DFT results

Crystal, Case, Theory, Remark, Result
(2×1)-reconstructed Si(100) surface with each dimer atom capped by a single H, "band of the bend of SiH bonded to three Si (4 modes per cell) at the reacting site before the step Si-H* + HfBr4 → Si-HfBr3* + HBr, 1.2 nm² cell", DFT-PBEsol, "not checked against measurements; rough, from few k-points", "infrared band strength per cell, summed over the two in-plane axes 1200 km/mol"
substitutional Ta at a top-layer Al site of the Al/Rh-terminated RhAl(110) surface, -, rev-vdW-DF2, this method missed its lab check on pure metals, "energy to replace one aluminum atom with tantalum using the elemental solids as reservoirs 1.39 eV; E_seg (vs. equivalent site 4.3 Å deep, negative when this site is preferred) -0.12 eV"